Formula & Space group & Method & Remark & Effective mass of electrons [m_e] \\
\hline
Ba1 Hg1 K1 Sb1 & F-43m & HSE06 hybrid DFT & - & 0.21 \\
Bi1 O8 Sb1 V2 & Pnc2 & GGA-PBEsol & doubtful: two programs disagree under PBEsol & 1.95 \\
F8 Lu1 Sr1 Y1 & C2 & r2SCAN meta-GGA & - & 0.83 \\
F6 Na2 Te1 & P312 & TASK & - & 2.50 \\